First-principles data

## CoFe8 in I4/mmm, #139
PBEsol results
formation energy from the elements: 0.1 eV per atom

## TlGaSSe in P63mc, #186, +2.4% biaxial strain in the (0001) plane
HSE06+D3(BJ) results
theoretical bandgap energy: 0.6 eV

## NaBa4CuC2O10 in I-42m, at 6 GPa
r2SCAN results
frequency of the lowest Γ-point optical mode (negative values denote imaginary frequencies): 36.65 cm⁻¹
mean clamped-ion dielectric constant: 3.594
mean long-wavelength refractive index: 1.896
double refraction (ne − no): -0.060

## CoRhPt4Al6 in I4/mmm, #139
r2SCAN results
remark: without LO-TO splitting
highest phonon wavenumber at q = 0 (without LO–TO splitting): 360 cm⁻¹